Simulation summary

Task: estimate the r2SCAN+rVV10 with PBEsol's Born charges and ε∞ result for perovskite (BaZrO<sub>3</sub>)_8 containing 2 substitutional Sn at Zr positions (one quasi-random cell, stress-free, space group P4/mmm, pseudocubic axes a ≤ b ≤ c, single domain at 0 K and fixed strain) (remark: this method missed its lab check; its symmetry isn't settled).
Answer: minimum principal static relative permittivity 34.8, intermediate principal component of the diagonalized static dielectric tensor 34.8 and largest eigenvalue of the static dielectric tensor 38.3

Q: What does PBEsol give for 16-formula-unit rock-salt MgO supercell with 4 Sc_Mg and 2 V_Mg (lowest arrangement found, stress-free, space group C2/m, pseudocubic axes a ≤ b ≤ c, single domain at 0 K and fixed strain) (remark: the same calculation in r2SCAN+rVV10 missed its lab check; r2SCAN+rVV10 misses the rise in permittivity seen in real (Be,Mg)O films)?
A: The minimum principal static relative permittivity is 12.4, the intermediate principal component of the diagonalized static dielectric tensor is 13.1 and the largest eigenvalue of the static dielectric tensor is 16.2.